| Compound | Case | Method | Remark | Result |
|---|---|---|---|---|
| a C dangling bond (backed by three Si) with added SH near the interface of SiO2 on the polar faces of 4H-SiC | 1.0 Å into the 4H-SiC from interface 2, the C face, (000-1), of 4H-SiC against SiO2 | DFT-HSE06 | one site in one model; the site was built around H, so may be tight; a lower structure may be missing; a nearby site is lower; a lower state of another sort isn't counted; its depth differs with its charge; not checked against measurements | binding energy (positive if bound) relative to a free SH radical (charge +1 before and after) 1.38 eV; binding energy (positive if bound) relative to a free SH radical (Fermi level at the VBM of 4H-SiC) 1.19 eV |
| a Si dangling bond (backed by two Si and one O) with added SH near the interface of HfSiO4 on Si(001) | 0.6 Å into the Si from interface 2, the lower (001) face of Si against HfSiO4 | HISS | one site in one model; the site was built around H, so may be tight; a lower structure may be missing; not checked against measurements | binding energy (positive if bound) relative to a free SH radical (charge 0 before and after) 2.74 eV; binding energy (positive if bound) relative to a free SH radical (Fermi level at the VBM of Si) 2.26 eV; binding energy (positive if bound) relative to a free SH radical (Fermi level at mid-gap of Si) 2.74 eV; binding energy (positive if bound) relative to a free SH radical (Fermi level at the CBM of Si) 2.74 eV |